{"formula": "AlSb", "sg": "F-43m", "case": "interstitial W", "xc": "r2SCAN+rVV10", "W–Al nearest-neighbour bond length for charge +2 [angstrom]": 2.66}
{"formula": "ordered In0.75Al0.25As", "sg": "P-43m", "case": "interstitial tungsten atom (W_i), an ordered alloy", "xc": "r2SCAN+rVV10", "W–Al nearest-neighbour bond length for charge +3 [angstrom]": 2.75, "W–As nearest-neighbour bond length for charge +1 [angstrom]": 2.52, "W–Al nearest-neighbour bond length for charge 0 [angstrom]": 2.58}